Simulation summary

Fe2CoPt [Immm], (010) surface, 4.3 Å film
functional: DFT (LDA)
work function: 5.37 eV

(010) Ta3CN2 surface [Ama2], slab thickness = 9.0 Å
functional: DFT-PBEsol
work function: 4.69 eV

(10-10) MoC surface [P6_3/mmc], slab thickness = 5.0 Å
functional: DFT-PBE
work function: 4.51 eV
measured: MoC (phase not stated): work function = 3.8 eV

(11-20) HfNbN2 surface [P-3m1], slab thickness = 7.5 Å
functional: DFT (LDA)
work function: 4.22 eV

(010) TiTaNbMo3 surface [Cmm2], slab thickness = 4.5 Å
functional: r²SCAN+rVV10
work function: 4.67 eV

(010) PtNiSi2 surface [Pmc2_1], slab thickness = 11.7 Å
functional: DFT-PBE
work function: 4.70 eV

C, substitutional N atom (NC) in a sheet, +1.5% in-plane biaxial strain, 5.56% N doping
functional: DFT-PBE
work function: 3.42 eV

(001) TiSe surface [Pnma], slab thickness = 12.5 Å
functional: DFT (LDA)
work function: 4.15 eV

alpha-Zr [P63/mmc], (10-10) surface, 8.3 Å film
functional: DFT-PBEsol
work function: 4.47 eV
measured: Zr (α, P63/mmc): work function = 4.05 eV

(100) HfCoNiSi2 surface [I-4m2], slab thickness = 7.4 Å
functional: DFT-PBEsol
work function: 4.53 eV

(0001) hcp Cu surface [P6_3/mmc], slab thickness = 4.2 Å
functional: DFT-PBE
work function: 4.76 eV
measured: Cu (phase not stated): work function = 4.48 eV (mean of literature values, surface cleanliness less certain)

(11-20) TlBi2 surface [P6/mmm], slab thickness = 14.4 Å
functional: DFT-PBE
work function: 3.86 eV